Computed values

Task: estimate the r2SCAN+rVV10 result for a surface Ru atom (bonded to H and 9 Ru; 1.2 Å below the adsorbate-free surface's top heavy atom; one of 2 alike) beside reacted SiH3Cl (split into ClHSi (on O and Ru) and 2 × H (on Ru)) on Ru(0001), with a quarter layer of O in hcp hollows (2×2) (coverage 0.99 per nm²) (remark: other products may be lower).
Answer: d(Ru–H) 1.91 Å, shortest Ru–Ru bond length 2.54 Å and d_max(Ru–Ru) 2.74 Å

Task: estimate the binary-encounter-Bethe (BEB) theory on Hartree-Fock orbitals with an ωB97M-V threshold result for gaseous C2HF5 (name: pentafluoroethane) (remark: its ionization threshold is unsure).
Answer: maximum total EI cross section 7.67 Å²

Q: What does optB88-vdW//rev-vdW-DF2 give for the reaction MoO2Cl2(g) + 5 SiH2I2(g) → MoSi2(s) + SiCl2(g) + 2 SiO(g) + 5 H2(g) + 5 I2(g) (remark: this method missed its lab check, putting depositions too far uphill)?
A: The ΔE_rxn (electronic) is 8.28 eV, the thermodynamic driving force as ΔG of reaction at 200 °C, each gas at 1 bar is 4.14 eV, the thermodynamic driving force as ΔG of reaction at 300 °C, each gas at 1 bar is 3.35 eV and the thermodynamic driving force as ΔG of reaction at 400 °C, each gas at 1 bar is 2.56 eV.

Task: estimate the r²SCAN result for a Zn atom (bonded to 4 O; 2.34 Å from the defect) at interstitial H (charge -1; as H on metal; nearest metals In at 1.8 Å, Ga at 2.2 Å, Zn at 2.3 Å, In at 3.1 Å and In at 3.3 Å) in amorphous phase of In-Ga-Zn-O with 3:1:2 cation stoichiometry (remark: not checked against measurements; a learned potential made the glass; usually not the lowest form at this charge; without the cell's charged background, about 0.2 eV higher per unit of positive charge; with the core hole its sign may differ).
Answer: initial-state Zn 1s core-level shift (CLS) from the mean Zn binding energy in the defect-free film -0.05 eV and initial-state Zn 1s core-level binding energy shift relative to the same atom in the defect-free structure -0.13 eV

Q: What does r²SCAN give for an O atom (bonded to 1 In and 3 Zn; 2.59 Å from the defect) at an O vacancy holding one H (charge -1; as H on metal; the missing O was bonded to 1 In and 3 Zn; nearest metals Zn at 1.5 Å, Zn at 1.7 Å, Zn at 1.8 Å, Zn at 2.6 Å and Zn at 2.9 Å) in amorphous InZnO_x (In/Zn = 1/3) (remark: not checked against measurements; a learned potential made the glass; metals trap two of the electrons, and in HSE06 such forms are almost never as stable as charge +1; without the cell's charged background, about 0.2 eV higher per unit of positive charge; with the core hole its sign may differ)?
A: The initial-state O 1s core-level shift (CLS) from the mean O binding energy in the defect-free film is -0.14 eV and the initial-state O 1s core-level binding energy shift relative to the same atom in the defect-free structure is -0.21 eV.

Task: estimate the rev-vdW-DF2//r2SCAN+rVV10 result for the reaction O-H* + MoO2Cl2 → O-MoO2Cl* + HCl at a full inhibitor layer of butylphosphonic acid (bound by BuPO3H2 + OH* → PC4H10O3* + H2O; 3.3 per nm²), less one molecule per cell, on amorphous HfO2 with 6.7 OH per nm² (1.19 nm² cell) (remark: not checked against measurements; one patch of a glass that a learned potential made).
Answer: transition-state level, with the zero of energy at the separated reactants -0.01 eV, surface reaction barrier starting from the adsorbed state 0.82 eV, transition-state destabilization by the inhibitor (positive if raised), inhibited minus uninhibited surface at their respective best sites 0.80 eV, reaction energy with the products still adsorbed, referenced to the separated reactants -0.30 eV and net reaction energy with reactants and products at infinite separation -0.29 eV

Task: estimate the optB88-vdW on rev-vdW-DF2 geometries result for an ordered monolayer of the alkyne C10H18 (R-C≡CH → RCC* + ½ H2, R = octyl) on clean copper (100) surface (4.51 molecules/nm², 2 per cell) (remark: this kind of calculation missed its lab check; such changes were mostly too negative; noisy by about 0.05 eV).
Answer: work function shift ΔΦ on coating -1.70 eV

Task: estimate the LAK on r2SCAN geometries result for crystalline InGaZnO4 (R3m) at a substitutional Ce doping level of 1.4×10²¹/cm³ (Ga-site fraction 11.1%) (Ga and Zn ordered into separate layers, periodic impurities in the neutral charge state, lattice vectors from r2SCAN before doping, SOC off) (remark: not checked against measurements; dopant states pin the Fermi level, so the carrier count is an estimate).
Answer: doped-to-undoped conduction band velocity ratio at the filling level for one electron per dopant, corrected for supercell band folding 0.95, unfolded conduction band (CB) weight at the Fermi level for an electron density equal to the dopant density 85 %, Ce contribution to the conduction band at the energy reached by filling it with one electron per dopant 8.4 % and fraction of the conduction band on the replaced host atom prior to doping, at the filling level for one electron per dopant 1.9 %

Task: estimate the transition-state theory on optB88-vdW//r2SCAN+rVV10 result for the reaction O-H* + MoO2Cl2 → O-MoO2Cl* + HCl at a full inhibitor layer of pyrrole (bound by pyrrole + OH* → C4H4N* + H2O; 2.7 per nm²), less one molecule per cell, on amorphous Al2O3 with 7.2×10¹⁴ OH/cm² (10 Pa gas pressure, 1.11 nm² cell) (remark: not checked against measurements; no saddle was found; one patch of a glass that a learned potential made; the products lie above the transition state; the slab has a lower form; with estimated vibrations).
Answer: log10 of the net rate per site in s⁻¹ at 250 °C, ignoring competing reactions 3.9, log10 of the net rate per site in s⁻¹ at 400 °C, ignoring competing reactions 3.6 and log10 of the net rate per site in s⁻¹ at 550 °C, ignoring competing reactions 3.2

Task: estimate the r2SCAN+rVV10 result for an N atom (in C8H19MoN2O; bonded to C and Mo) of the adsorbed product of the step O-Mo(NtBu)2(NMe2)* + H2O → O-Mo(NtBu)2(OH)* + HNMe2 (earlier: Mo(NtBu)2(NMe2)2 binds at O-H and loses NMe2 as HNMe2) on α-cristobalite SiO2(101) with 4.9 single silanols per nm² (coverage 0.61 per nm²) (remark: the product may have lower forms).
Answer: d(N–C) 1.44 Å, d(N–Mo) 1.72 Å and height above the topmost non-hydrogen atom of the adsorbate-free surface 1.9 Å

Task: estimate the HSE06 on r2SCAN geometries result for an In atom (bonded to 5 O; to 6 O without the defect; 2.79 Å from the defect) at interstitial H (charge -1; as a hydroxyl; nearest metals Ga at 2.3 Å, In at 2.5 Å, Ga at 2.6 Å, In at 2.8 Å and Ga at 2.9 Å) in amorphous phase of In-Ga-Zn-O with 1:2:1 cation stoichiometry (remark: such values missed their lab check, which had only other elements; a learned potential made the glass; it may ionize in a larger cell; metals trap two of the electrons, and in HSE06 such forms are almost never as stable as charge +1; includes a lasting rearrangement of the glass).
Answer: ¹¹⁵In nuclear quadrupole coupling constant (C_Q) 226 MHz

Q: What does r2SCAN with a full core hole give for an O atom (neighbours In at 2.14 Å (which has 5 O), In at 2.18 Å (5 O), In at 2.22 Å (4 O), In at 2.23 Å (5 O); 2.48 Å from the defect) at an O vacancy (charge 0; the missing O was bonded to 3 In; nearest metals In at 1.5 Å, In at 1.9 Å, In at 2.9 Å, In at 3.5 Å and In at 3.7 Å) in amorphous In-Ga-Zn oxide (In:Ga:Zn = 4:1:1) (1 eV broadening, energy scale calibrated to ZnO's measured peak) (remark: such values missed their lab check; a learned potential made the glass; the structure isn't a minimum in HSE06)?
A: The O K-edge absorption onset at a cross section of 0.25 Mb is 531.42 eV, the O K-edge XAS centroid (528–548 eV) is 538.30 eV, the O K-edge XAS peak position (1st of 2 peaks) is 533.2 eV and the energy of the 2nd of 2 peaks in the O K-edge XANES is 539.5 eV.

Q: What does r2SCAN+rVV10//PBE0-D3(BJ) give for the gas-phase reaction OCHCHCO → OCCHCO + H (remark: not checked against measurements)?
A: The heat of reaction, ΔH, at 298 K is 347.9 kJ mol⁻¹.

Task: estimate the r²SCAN result for hafnium-on-aluminum-site plus aluminum monovacancy pair in HfAl (Cmcm) (remark: not checked against measurements; uses lower magnetic states in which it wasn't relaxed).
Answer: ΔVm along a 4.4 Å3, effective attempt frequency ν* from the Vineyard formula, a direction 7.3 THz and magnitude of the imaginary frequency at the saddle point for migration along a 3.3 THz

Q: What does DFT-LDA give for a parallel bilayer of boron phosphide on MoS2 midway between AbA Bc and AbA Ca stacking (sites labeled bottom to top, uppercase for anions and lowercase for cations, strained to the same lattice parameter) (remark: not checked against measurements)?
A: The energy relative to AbA Bc stacking is 30.09 meV per unit cell, the interlayer spacing d (between the facing atomic planes) is 3.369 Å and the out-of-plane potential difference (top minus bottom, in vacuum) is 238.3 mV.

Task: estimate the optB88-vdW//rev-vdW-DF2 result for H atom transfer from adsorbed CH3C(C)CH3 to the Al-terminated Al3Ti(110) surface, leaving CH3C(C)CH2* (remark: not checked against measurements).
Answer: energy of reaction with all species adsorbed separately 0.31 eV